Bi2Pd (I4/mmm) by LDA => DOS within ~0.2 eV of E_F 0.398 states/eV per atom, mean Fermi velocity ⟨v_F⟩ 9.122 10⁵ m/s